PBEsol run on WPt6Ni in P4/mmm, Ir substituting for Pt (next to 8 Pt and 4 W), 1 in 24 finished: average DOS within approximately ±0.4 eV of the Fermi level = 1.088 states/eV per atom, spin polarization near E_F = -12.22 %, cell spin magnetic moment = 2.251 Bohr magnetons, largest single-site spin moment (m_max) = 0.372 Bohr magnetons
PBEsol run on Mg2Ni3In in P6_3/mmc, no. 194 finished: average DOS within approximately ±0.4 eV of the Fermi level = 0.671 states/eV per atom
r2SCAN run on Ti2CoAl2 in I4mm, no. 107 finished: average DOS within approximately ±0.4 eV of the Fermi level = 0.749 states/eV per atom
PBEsol run on Mo3RuFe8 in P3m1, no. 156, neutral molybdenum-on-iron antisite defect (site 2 of 4), calculated in a cell of 36 atoms finished: average DOS within approximately ±0.4 eV of the Fermi level = 1.140 states/eV per atom, spin polarization near E_F = 5.71 %, cell spin magnetic moment = 18.09 Bohr magnetons, largest single-site spin moment (m_max) = 1.078 Bohr magnetons